DFT results

Calculations on oxygen on a monolayer of Pt on Ag on Ta(110) at +2% strain with PET-MAD (a learned potential) yield an E_ads(O) at 1/4 ML of -3.00 eV, an oxygen adsorption energy for the coverage step from 1/4 to 1/2 ML of -2.12 eV, a differential Ead of O (θ from 1/2 to 1 ML) of -0.506 eV and a wavenumber of the perpendicular mode of adsorbed O at 1/4 ML of 241 cm⁻¹. Calculations on oxygen on Co_ML/Cu(111) with PET-MAD (a learned potential) yield an E_ads(O) at 1/4 ML of -4.84 eV, an oxygen adsorption energy for the coverage step from 1/4 to 1/2 ML of -3.95 eV, a differential Ead of O (θ from 1/2 to 1 ML) of -2.84 eV and a wavenumber of the perpendicular mode of adsorbed O at 1/4 ML of 516 cm⁻¹.